According to r2SCAN+rVV10, the reaction Ti(NMe2)4 → C8H23N4Ti* + H* (by C-H scission; Ti(NMe2)4 = tetrakis(dimethylamido)titanium) at a full inhibitor layer of bis(dimethylamino)dimethylsilane (bound by SiMe2(NMe2)2 → SiC6H17N2* + ½ H2; 1.9 per nm²) on Ru(0001) (clean surface) (1.57 nm² supercell) (remark: the inhibitors move aside, over an unknown barrier) has a transition-state C–H distance (reacting atoms) of 1.74 Å, a transition-state H–Ru distance (reacting atoms) of 2.13 Å and a transition-state C–Ru distance (reacting atoms) of 2.64 Å.

At the LAK on r2SCAN geometries level, InGaZnO4 (R3m) with Ce on 25% of the Ga sites (3.1×10²¹ cm⁻³) (crystal with Ga and Zn in separate layers, periodic array of neutral dopants, at the undoped r2SCAN lattice, no spin-orbit coupling) (remark: the same calculation in HSE06 missed its lab check; dopant states pin the Fermi level, so the carrier count is an estimate) shows a c-axis optical effective mass of the undoped host at the same electron density in the rigid-band approximation of 0.346 m_e and a conductivity effective mass perpendicular to c (pristine host, rigid-band model, same electron density) of 0.344 m_e.

At the HSE06-D3(BJ)//r2SCAN+rVV10 with a ωB97M-V cluster correction level, the etch step (*Si)(*SiH)2SiF + HF(g) + H2O(g) → (*SiH)2SiF2 + *SiH + H2O(g) (HF breaking the Si-Si back bond, with H2O as the proton's relay) on H/Si(110) at a coverage of one H on every top-layer Si atom (1.25 nm² surface cell) (remark: not checked against measurements) shows a total adsorption energy of the two co-adsorbed reactants (negative for exothermic adsorption) of -0.74 eV, an E_rxn (non-interacting products minus non-interacting reactants) of -1.02 eV, a ΔE (separated reactants → adsorbed products) of -1.21 eV and an energy required to desorb the volatile reaction product of 0.20 eV.

At the LC-ωPBE-D3(BJ)/SMD//B3LYP-D4 level, the reaction of H3O⁺(aq) with the low-k SiOCH model cluster Si(CH3)(OH)2-OSiH3 that hydrolyzes the Si–O bond (plus 3 explicit H2O, etchant conc. 1 M, proceeding associatively) (remark: this method missed its lab check; probably too high, as the hydronium must stay beside the bond) shows a Δ‡G at 25 °C (greatest increase from the reactants or any preceding local minimum) of 88.7 kJ mol⁻¹ and a log10 of the Eyring rate constant per bond (s⁻¹) at 25 °C and 1 M etchant of -2.7.